First-principles data

With optB88-vdW//rev-vdW-DF2, we obtain for SiBr2I2(ads) → SiBr2I(ads) + I(ads) on Si-terminated tetragonal MoSi2(112) (remark: the same calculation in rev-vdW-DF2 missed its lab check; an adsorbate has partly split) a reaction barrier measured from the adsorbed reactant of 0.50 eV.
Calculations on CH3CH(CH2)CH3 transfer from adsorbed Ta(CH3CH(CH2)CH3)Br4 to the Al-terminated Al3Ta(110) surface to leave adsorbed TaBr4 with RPBE//rev-vdW-DF2 (remark: the barrier may be too low, as DFT didn't follow the whole path) yield a reaction barrier measured from the adsorbed reactant of 0.42 eV.
With rev-vdW-DF2, we obtain for the elementary step SiC* -> C* + Si* on the Ru(0001) surface (remark: this method missed its lab check) a reaction barrier measured from the adsorbed reactant of 0.35 eV.
Calculations on the reaction cyclo[CH2CH2CH2CH2CH]* → cyclo[CH2CH2CH2CHCH]* + H* on Al/Ir-terminated IrAl(110) with r2SCAN+rVV10//rev-vdW-DF2 (remark: the same calculation in rev-vdW-DF2 missed its lab check) yield a reaction barrier measured from the adsorbed reactant of 0.40 eV.
Calculations on cyclo[C(CC)CCH(O)CHCHCH]* → cyclo[C(CC)CCH(O)CCHCH]* + H* on Mo(111) with rev-vdW-DF2 (remark: this method missed its lab check) yield a reaction barrier measured from the adsorbed reactant of 1.39 eV.
Calculations on Rh(CH2CHCH2)(CO)2* → Rh(CH2CHCH)(CO)2* + H* on Rh(211) with RPBE//rev-vdW-DF2 yield a reaction barrier measured from the adsorbed reactant of 0.44 eV and an ETS relative to the gas-phase reactant of -1.86 eV.
Calculations on the surface step Ti(CH3)(ads) → Ti(ads) + CH3(ads) on TiN(100) with mixed N/Ti termination with r2SCAN+rVV10//rev-vdW-DF2 (remark: the same calculation in rev-vdW-DF2 missed its lab check) yield a reaction barrier measured from the adsorbed reactant of 1.23 eV.
With optB88-vdW//rev-vdW-DF2, we obtain for the splitting of surface-bound CH3NH into surface-bound CH2NH and one hydrogen adatom on the silicon/titanium-terminated (131) face of C54 TiSi2 (a-axis shortest, c-axis longest) (remark: the same calculation in rev-vdW-DF2 missed its lab check; the barrier may be too low, as DFT didn't follow the whole path) a reaction barrier measured from the adsorbed reactant of 1.05 eV.